According to r²SCAN+rVV10 shifted to the HSE06 gap, CsBiMgBr6 [P312] has a RI (long-wavelength limit) of 1.88, an electronic dielectric constant of 3.55, a refractive index n (λ = 589 nm) of 1.95, a Δn (long-wavelength limit) of 0.040, a Δn at 589 nm of 0.050 and a Vd of 17.

According to r²SCAN shifted to the HSE06 gap, triclinic ErCuW2O8 [P-1, No. 2] has a RI (long-wavelength limit) of 2.25, an electronic dielectric constant of 5.05, a refractive index n (λ = 589 nm) of 2.40, a Δn (long-wavelength limit) of 0.310, a Δn at 589 nm of 0.454 and an energy at which direct absorption first reaches 1 per micrometre of 2.55 eV.